Simulation summary

Hf4MnIr2 [R-3m] by DFT-r2SCAN → C11 271 GPa, C12 124 GPa, C13 139 GPa, C33 244 GPa, C44 89.7 GPa, C14 27.0 GPa